Computed values

Compound; Symmetry; Case; Theory; On-site force constant of Er (softest direction) [eV/Å²]; On-site force constant of Er (intermediate direction) [eV/Å²]; On-site force constant of Er (stiffest direction) [eV/Å²]
bixbyite In2O3; Ia-3; Er on In's site, C2-symmetric In site, charge +2; DFT-r2SCAN; 15.9; 20.5; 25.6